Computed values

SnSiO4 [P-421m, #113], (100) face, 9.1 Å film by HSE06@PBE → calculated smallest direct gap 3.585 eV